A top Sc atom (originally bonded to 5 F) carrying 1 Br (the surface has 1 F fewer) on 5-fold site on the ScF₃(100) surface (simulation cell with a 1.62 nm² cross-section parallel to the surface) was studied in r2SCAN+rVV10, where its Bader charge of the Sc atom equals 2.25 e, its outward displacement of the Sc atom equals 0.01 Å, its length of the Sc atom's shortest bond to the surface equals 1.98 Å and its number of the Sc atom's remaining bonds to the surface equals 5. A Sc atom occupying a Nb lattice site in B-Nb₂O₅ was studied in DFT-r2SCAN, where its Bader charge of the Sc atom (defect charge 0) equals 2.12 e and its Bader charge of the Sc atom (defect charge -2) equals 2.14 e. A top Sc atom (originally bonded to 5 O) on clean Sc₂O₃(111), bixbyite (D5_3) structure (simulation cell with a 1.67 nm² cross-section parallel to the surface) was studied in r2SCAN+rVV10, where its Bader charge of the Sc atom equals 2.08 e and its length of the Sc atom's shortest bond to the surface equals 2.03 Å. The reaction Sc (adatom) + Al (top layer) → Sc (top layer) + Al (adatom) (incorporation of an adatom) on clean (112̄0) surface of AlN (cell cross-section 1.07 nm² parallel to the surface) was studied in r2SCAN+rVV10 (remark: includes a rearrangement of the surface), where its Bader charge of the Sc atom (in the top layer) equals 1.89 e. Within r2SCAN+rVV10, a neutral Sc atom on Ga's site in H/GaN(0001) (three out of four top-layer atoms carry H, 1.05 nm² simulation cell) is found to have a Bader charge of the Sc atom (in the top atomic layer (a covered site)) of 1.89 e, a Bader charge of the Sc atom (in the top atomic layer (a threefold site)) of 1.90 e, a Bader charge of the Sc atom (in the third atomic layer) of 1.89 e and a Bader charge of the Sc atom (in the fifth atomic layer) of 1.90 e.